Calculated properties

MgZnGaPN4 (space group Pc); DFT-PBEsol; electron effective mass m*: 0.31 mₑ